DFT results

crystal & space group & method & formation enthalpy [eV atom⁻¹] \\
\hline
CdInBr$_3$ & Pnma, #62 & r²SCAN+rVV10 & -0.89 \\